First-principles data

r2SCAN, without spin-orbit coupling gives ZrNCl (zirconium chloronitride) (No. 166) an average electron effective mass of 0.80 mₑ.